DFT results

HSE06 ΔSCF on r2SCAN geometries gives Zn on Mg's site in MgO [Fm-3m] (charge 0, atom: Mg with 6 O at 2.10 Å, 3.0 Å from the defect) (remark: such values missed their lab check, which had only other elements; the frozen core may make Mg's shifts 10 to 20% too large) a Mg 2p core-level shift relative to the perfect crystal of 0.02 eV.